DFT results

crystal	space group	theory	result
RbCuMnTe₂	I-4m2	r2SCAN+rVV10	energy separation to the next valence band of the same spin 0.29 eV
Sc₆In₂ON	Fm-3m	DFT (r2SCAN)	spectral position of the reflectivity minimum 590 nm; reflectance at the dip 44 %